Computed values

HSE06 predicts that a (112̄0) slab of Mg₂Pd₃Sn₂ (R3m) (6.7 Å film) has a work function of 4.28 eV.
v2-sregTM gives a (110) slab of TaIrSi (Pnma) (6.5 Å film) a work function of 4.55 eV.
r2SCAN+rVV10 predicts that the (100) surface of Ni2CuAl (I4/mmm) (5.6 Å film) has a work function of 4.73 eV.
r²SCAN predicts that a (110) slab of Mg₄Sc₃Ag (P4/mmm) (12.3 Å film) has a work function of 3.82 eV.